formula & space group & system & theory & remark & result \\
\hline
gaseous CH3CH2CH2CH3 & - & 10 Pa in 100 Pa of N2 & unimolecular rate theory on PBE0-D3(BJ) & the same calculation in ωB97M-V missed its lab check on main-group rates; faster routes may be missing & lg(k$_{upper}$ / s⁻¹) at 100 °C, one-step unimolecular decomposition, sum over channels -28.6; lg(k$_{upper}$ / s⁻¹) at 200 °C, one-step unimolecular decomposition, sum over channels -18.2; lg(k$_{upper}$ / s⁻¹) at 300 °C, one-step unimolecular decomposition, sum over channels -11.4; lg(k$_{upper}$ / s⁻¹) at 400 °C, one-step unimolecular decomposition, sum over channels -6.7; temperature at which the upper bound on the total single-step unimolecular decomposition rate constant reaches 0.01 s⁻¹ 545 °C \\
4H-SiC & P63mc & Al on Si's site next to interstitial H, 4H polytype, charge -1, spin 1/2, on the quasi-cubic site of Si, about Cs symmetry, nucleus: Si with 4 C at 1.85 to 1.90 Å, 3.89 Å from the atom with the most spin, mean of 2 alike & HSE06 & this charge is never the stable one & site spin magnetisation (Voronoi-cell integration) 0.022 electrons; spin-up minus spin-down s occupation in the atom's PAW sphere 0.004 electrons; l = 1 component of the spin population in the atom's PAW sphere 0.013 electrons; d-orbital spin population in the atom's PAW sphere 0.001 electrons \\
SiH$_{2}$N(C(CH$_{3}$)(NCH$_{3}$))(CH$_{3}$) surface species on nickel (111) & - & - & optB88-vdW//rev-vdW-DF2 & the same calculation in rev-vdW-DF2 missed its lab check & formation energy (gas-phase reference states: CH$_{4}$, NH$_{3}$, SiH$_{4}$, H$_{2}$) 1.70 eV \\
In-Zn-O in the amorphous phase (In:Zn at. ratio 1:2) & - & O atom (bonded to 1 In and 3 Zn; 3.57 Å from the defect) at interstitial H (charge -1; as H on metal; nearest metals Zn at 1.6 Å, Zn at 1.8 Å, Zn at 2.3 Å, Zn at 3.1 Å and In at 3.3 Å) & HSE06 on r²SCAN geometries & such values missed their lab check; a learned potential made the glass; usually not the lowest form at this charge; includes a lasting rearrangement of the glass; the sign means little, as η is near 1 & ¹⁷O quadrupolar coupling constant C_Q -2.32 MHz \\
bixbyite indium sesquioxide & Ia$\bar{3}$ & titanium-oxygen pair (Ti$_{\mathrm{In}}$–O$_{\mathrm{i}}$), lowest formation energy configuration for each q & HSE06 & not checked against measurements & CTL (+1/-1) referenced to the valence band edge, cell volume changed hydrostatically by -1.5% 2.224 eV; CTL (+1/-1) referenced to the valence band edge, cell volume changed hydrostatically by +1.5% 2.161 eV; ε(+1/-1) − E$_{VBM}$ at -2% (001) biaxial strain, lowest-energy orientation 2.217 eV; ε(+1/-1) − E$_{VBM}$ at +2% (001) biaxial strain, lowest-energy orientation 2.114 eV; (+1/-1) charge transition level above the VBM at -1% strain under uniaxial stress along [110], most favorable defect orientation 2.175 eV; (+1/-1) charge transition level above the VBM at +1% strain under uniaxial stress along [110], most favorable defect orientation 2.167 eV \\
hafnium dioxide (HfO$_{2}$) & - & recoiling O atom, monoclinic baddeleyite structure, axes a < b < c, β = 99°, bonded to 3 Hf, 192-atom cell at 0 K, kicked about 3° off the line of one of its bonds, away from that neighbour, 33° from pointing at a bonded neighbour, 112° from the c axis, on a line that passes 1.0 Å from the O atom 2.3 Å ahead, one trajectory after a recoil of 29.7 eV & r²SCAN molecular dynamics & - & number of hafnium vacancies remaining 0.00; number of oxygen vacancies remaining 1; number of displaced atoms remaining (interstitial, off-site or antisite) 2; number of same-species replacements 0.00; final PKA displacement 4.0 angstrom \\
elemental tantalum (Ta) & Im$\bar{3}$m & free-standing 1.82 nm thick (100) film, 11 ML, T = 300 K, I ∥ [011] & RPBE on rescaled r²SCAN geometries & not checked against measurements & ballistic conductance divided by width (G$_{b}$/W) 26.9 G₀/nm; area-normalized ballistic conductance 1.14 ×10¹⁵ S/m²; ballistic G/A as a fraction of the bulk value 0.674; relative conductivity σ/σ$_{bulk}$ (constant-τ approximation, same τ for both) 0.565 \\
bare W(110) slab & - & reaction HfCp(NMe2)3 → C11H22HfN3* + H* (by C-H scission; HfCp(NMe2)3 = (cyclopentadienyl)tris(dimethylamido)hafnium) at a full inhibitor layer of CF3COOH (bound by CF3COOH → C2OF3* + O* + ½ H2; 3.4 per nm²), less one molecule per cell,, simulation cell cross-section 1.48 nm² & optB88-vdW//r²SCAN+rVV10 & not checked against measurements; a product has no bond to the surface, and might desorb & E(adsorbed products) − E(separated reactants) -2.04 eV \\
EtOH adsorbed on Ru(0001), with a quarter layer of O in hcp hollows (2×2) & - & undissociated, 0.99 molecules/nm² & RPA@PBEsol//r²SCAN+rVV10 & not checked against measurements & ΔE$_{ads}$ (negative means binding) -0.97 eV \\
one Ti-for-Si substitution 0.5 Å deep in tetragonal WSi$_{2}$(112) with Si termination & - & structural relaxation displaces titanium from the site & RPBE on rescaled rev-vdW-DF2 geometries & the same calculation in rev-vdW-DF2 missed its lab check on pure metals & substitution energy E$_{sub}$ (Ti on the Si site, elemental solid reference states) 0.05 eV; seg. energy (ref. like site at depth 4.4 Å, negative favors this site) -0.57 eV \\
TiN(001)–amorphous HfO$_{2}$–TiN(001) junction & - & O atom (bonded to 3 Hf at 2.06 to 2.07 Å; 4.1 Å into the amorphous HfO2 from the electrode's outer plane) in a stack & PBEsol ΔSCF on r²SCAN geometries & atoms' shifts narrowly missed their lab check; one small model of the interface; the stack has a lower, rebuilt form; the oxide's binding energies are probably too high & BE(O 1s) from the Fermi level after calibration against a single measured line 531.27 eV \\
the aqueous cleavage of the Ge-F bond of [GeF5-F]²⁻ by acid hydrolysis with H3O⁺ & - & 3 further explicit waters, etchant at 1 mol/L, dissociative path & ωB97M-V/SMD//B3LYP-D4 & this method missed its lab check & reactant-complex free energy at 25 °C, referenced to the free reactants 2.8 kJ mol⁻¹; Gibbs energy of the first transition state relative to the separated reactants (Ge-F breaks and H transfer, 25 °C) 64.5 kJ/mol; ΔG(intermediate) vs. separated reactants (bond broken, site left vacant, 25 °C) 61.4 kJ mol⁻¹; ΔG(separated reactants → transition state 2) for forming the Ge–O bond at 25 °C 67.3 kJ mol⁻¹; G$_{rel}$ of the product complex (25 °C, reference: infinitely separated reactants) 12.6 kJ mol⁻¹ \\